First-principles data

Compound; Symmetry; Case; Theory; Remark; Result
Zn3Al; P4/mmm; (110) facet, 5.9 Å film; DFT (PBEsol); doubtful; density of states within about 0.2 eV of the Fermi energy 0.460 states/eV per atom
ScZrRuCo; F-43m; (110) facet, 8.9 Å film; hybrid DFT (HSE06); -; density of states within about 0.2 eV of the Fermi energy 0.602 states/eV per atom
ScCoBN; P4/nmm; (100) facet, 6.6 Å film; vdW-DF3-opt2; -; density of states within about 0.2 eV of the Fermi energy 0.544 states/eV per atom
BaCaZn; P4/nmm; (101) facet, 11.1 Å film; DFT-LDA; doubtful; density of states within about 0.2 eV of the Fermi energy 0.960 states/eV per atom
Bi3Te2Se2; C2/m; -; hybrid DFT (HSE06); -; density of states within about 0.2 eV of the Fermi energy 0.314 states/eV per atom
TaMo2; P4/mmm; (110) facet, 4.5 Å film; hybrid DFT (HSE06); -; density of states within about 0.2 eV of the Fermi energy 0.858 states/eV per atom
Sr4IrPd; C2/c; (001) facet, 6.4 Å film; MS-B86bl; -; density of states within about 0.2 eV of the Fermi energy 0.761 states/eV per atom
Co3Al4; R-3m; (0001) facet, 6.4 Å film; HSE03; -; density of states within about 0.2 eV of the Fermi energy 0.567 states/eV per atom
MgLa3Al; Cmcm; -; r²SCAN+D3(BJ)+SOC; -; density of states within about 0.2 eV of the Fermi energy 0.859 states/eV per atom
Ti3Ni; -; (001) thin film, about 8 Å thick, with Pt for the outermost Ni; v2-sregTM; -; "density of states within about 0.2 eV of the Fermi energy 1.296 states/eV per atom; spin polarization P close to the Fermi level 6.69 %; max. atomic spin moment m_s 0.556 μ_B"
α-RuI3; R-3; ultrathin sheet, 5 layers; r²SCAN+rVV10+SOC; -; density of states within about 0.2 eV of the Fermi energy 1.018 states/eV per atom
Bi3S4; R-3m; -; r²SCAN+D3(BJ); -; density of states within about 0.2 eV of the Fermi energy 0.333 states/eV per atom
Ta5Mo2; -; (001) thin film, about 14 Å thick ({310} on the underlying cubic axes), with Nb for the outermost Ta; hybrid DFT (HSE06); -; density of states within about 0.2 eV of the Fermi energy 0.670 states/eV per atom
Ti2CoIn; C2/m; (100) facet, 12.3 Å film; HSEsol; -; density of states within about 0.2 eV of the Fermi energy 0.506 states/eV per atom
ScW; P4/nmm; (110) surface, 9.1 Å film; HISS; -; density of states within about 0.2 eV of the Fermi energy 0.547 states/eV per atom
CoIn6Bi2; P-62m; -; DFT (r2SCAN); -; density of states within about 0.2 eV of the Fermi energy 0.555 states/eV per atom
Ir3Ni; -; (100) film, about 8 Å thick, with Be for the outermost Ir; DFT (PBEsol); -; density of states within about 0.2 eV of the Fermi energy 0.822 states/eV per atom
LaCuIn2; -; (001) film, about 11 Å thick (on the ordered crystal's own axes), with Ga for the outermost In; DFT (r2SCAN); -; density of states within about 0.2 eV of the Fermi energy 0.663 states/eV per atom
PdNi2Sn4; R-3m; -; GAM; -; density of states within about 0.2 eV of the Fermi energy 0.353 states/eV per atom
ZrTiN; C2/m; (001) surface, 4.9 Å film; vdW-DF-C09; -; density of states within about 0.2 eV of the Fermi energy 1.247 states/eV per atom
ZrTi2Se6; C2/m; sheet, 1 layer; vdW-DF3-opt1; -; density of states within about 0.2 eV of the Fermi energy 0.260 states/eV per atom
1T-PdSe2; P-3m1; (11-20) surface, 7.5 Å film; DFT (PBEsol); -; density of states within about 0.2 eV of the Fermi energy 0.481 states/eV per atom
La3Co3Bi; P6_3/m; (0001) facet, 8.5 Å film; DFT (r2SCAN); -; "density of states within about 0.2 eV of the Fermi energy 0.554 states/eV per atom; spin polarization P close to the Fermi level -23.72 %; max. atomic spin moment m_s 0.589 μ_B"
Hf3RhCo2; Cmmm; -; DFT (PBEsol); -; density of states within about 0.2 eV of the Fermi energy 1.030 states/eV per atom